Crystal & Method & Remark & Result \\
\hline
Tl(0001) on Ca-ended CaZrO3(010) (orthorhombic perovskite structure) & r²SCAN+rVV10 with HSE06 band edges & - & n-SBH 2.20 eV \\
AuAl$_{2}$/ZnTe(110) interface & r²SCAN with HSE06 band edges & this method failed a lab check: a barrier's change between two contacts on one III–V crystal; this method failed a lab check: a barrier's change between two nitrides or other such compounds on Si or Ge & n-SBH 0.77 eV; p-SBH 1.19 eV \\
GdB6 on β-Ga2O3(001) & r²SCAN with HSE06 band edges & this method failed its lab check; 4f levels left out & n-SBH -0.10 eV; p-SBH 4.29 eV \\
I4/m Nb$_{4}$N$_{5}$(100)/P-4m2 InGaSb$_{2}$(001) [zincblende (100)] & r²SCAN+rVV10 with HSE06 band edges & this method failed a lab check: a barrier's change between two metals on one substrate & n-SBH 0.02 eV; p-SBH 0.09 eV \\
Pm-3m YAg(100)/P4mm BaTiO$_{3}$(100) & r²SCAN+rVV10 with HSE06 band edges & this method failed a lab check: a barrier's change between two metals on one substrate & n-SBH 0.06 eV; p-SBH 3.23 eV \\
WSi$_{2}$/ZnO(10-10) interface & r²SCAN with HSE06 band edges & this method failed its lab check & n-SBH -0.18 eV; p-SBH 2.68 eV \\
Nb$_{3}$Au$_{2}$/c-BN(110) interface & r²SCAN with HSE06 band edges & this method failed its lab check & n-SBH 3.13 eV; p-SBH 2.66 eV \\
amorphous Zn0.6Dy0.4O0.87N0.22 on Ge & r²SCAN with hybrid band edges & a learned potential made the glass; this method failed its lab check; 4f levels left out & ΔE$_{c}$ (barrier for electrons) 0.892 eV; ΔE$_{v}$ (barrier for holes) 1.624 eV \\
P6$_{3}$/mmc Zr(0001)/P6$_{3}$mc CdSe(0001)A & r²SCAN+rVV10 with HSE06 band edges & this method failed a lab check: a barrier's change between two metals on one substrate & n-SBH -0.33 eV; p-SBH 1.79 eV \\
RuAl(110)/1L-InSe junction & r²SCAN+rVV10 with HSE06 band edges & the sheet didn't stay whole; this method failed a lab check: a barrier's change between two contacts, against spectra & n-SBH 0.963 eV; p-SBH 1.449 eV \\
Pm-3m RuAl(100) on R3c ZnSnO3(11-20) & r²SCAN+rVV10 with HSE06 band edges & this method failed a lab check: a barrier's change between two metals on one substrate & n-SBH 0.22 eV; p-SBH 2.93 eV \\
Ni(111) on an ilmenite-structured ZnTiO$_{3}$(10−14) substrate & r²SCAN+rVV10 with HSE06 band edges & - & n-SBH 1.56 eV \\
Pm-3m ThRh3(110) on R3c BiFeO3(11-20) & r²SCAN+rVV10 with HSE06 band edges & this method failed a lab check: a barrier's change between two metals on one substrate & n-SBH 1.36 eV; p-SBH 2.02 eV \\
Ag on BP(110) & r²SCAN with HSE06 band edges & this method failed a lab check: a barrier's change between two contacts on one III–V crystal; this method failed a lab check: a barrier's change between two nitrides or other such compounds on Si or Ge & n-SBH 1.18 eV; p-SBH 0.77 eV \\
RuAl(110)/1L-MoTe$_{2}$ junction & r²SCAN+rVV10 with HSE06 band edges & this method failed a lab check: a barrier's change between two contacts, against spectra & n-SBH 0.659 eV; p-SBH 0.717 eV \\
PdTe$_{2}$/1L-SnS$_{2}$ junction & r²SCAN+rVV10 with HSE06 band edges & this method failed a lab check: a barrier's change between two contacts, against spectra & n-SBH 0.269 eV; p-SBH 2.194 eV \\
R-3c LaCuO3(01-12) on P4mm BaTiO3(110) & r²SCAN+rVV10 with HSE06 band edges & this method failed a lab check: a barrier's change between two metals on one substrate & n-SBH 2.39 eV; p-SBH 0.90 eV \\
P6/mmm TiB$_{2}$(10-11)/R-3m CdCN$_{2}$(01-12) & r²SCAN+rVV10 with HSE06 band edges & this method failed a lab check: a barrier's change between two metals on one substrate & n-SBH 1.72 eV; p-SBH 1.88 eV \\
P4/mmm TiAl(101)/R-3c AlF$_{3}$(10-11) & r²SCAN+rVV10 with HSE06 band edges & this method failed a lab check: a barrier's change between two metals on one substrate & n-SBH 3.26 eV; p-SBH 7.48 eV \\
In(101) on a rock salt-structured KCl(110) substrate & r²SCAN+rVV10 with HSE06 band edges & - & n-SBH 2.44 eV \\
P63/mmc Co(0001) on Pnnm RuP2(010) & r²SCAN+rVV10 with HSE06 band edges & this method failed a lab check: a barrier's change between two metals on one substrate & n-SBH 0.04 eV; p-SBH 1.01 eV \\
Ti$_{2}$AlN/Si(111) interface & r²SCAN with HSE06 band edges & this method failed its lab check & n-SBH 0.35 eV; p-SBH 0.77 eV \\
GdSi/Si(100) interface, with interfacial Al & r²SCAN with HSE06 band edges & this method failed its lab check; 4f levels left out & n-SBH 0.40 eV; p-SBH 0.72 eV \\
LaZn$_{5}$/GaN(10-10) interface & r²SCAN with HSE06 band edges & this method failed its lab check & n-SBH 0.87 eV; p-SBH 2.28 eV \\